Calculated properties

a-SiO₂ with an OH site density of 4.1 sites/nm², reaction O-H* + HfCp(NMe2)3 → O-Hf(C5H5)(NMe2)2* + HNMe2 (HfCp(NMe2)3 = (cyclopentadienyl)tris(dimethylamido)hafnium) at a full inhibitor layer of butylphosphonic acid (bound by BuPO3H2 + OH* → PC4H10O3* + H2O; 3.4 per nm²), less one molecule per cell,, 1.45 nm² cell, gas at 10 Pa by transition-state theory on r2SCAN+rVV10 (remark: not checked against measurements; a spectator ligand has slipped on or left its metal; one patch of a glass that a learned potential made; the slab has a lower form; with estimated vibrations) => log10 of the prefactor of the reaction from the adsorbed state in s⁻¹ (250 °C) 10.2, log10 of the rate constant of the reaction from the adsorbed state in s⁻¹ (250 °C) -1.6
W (110), bare, reaction [O]* + HfCp(NMe2)3 → NMe2* + [O]Hf(C5H5)(NMe2)2 (HfCp(NMe2)3 = (cyclopentadienyl)tris(dimethylamido)hafnium) at a full inhibitor layer of butanoic acid (bound by nPrCOOH → C4H7O* + O* + ½ H2; 4.0 per nm²), 1.48 nm² cell, gas at 10 Pa by transition-state theory on r2SCAN+rVV10 (remark: not checked against measurements; from a constrained structure, not a true saddle; with estimated vibrations) => log10 of the prefactor of the reaction from the adsorbed state in s⁻¹ (250 °C) 8.2, log10 of the rate constant of the reaction from the adsorbed state in s⁻¹ (250 °C) -29.2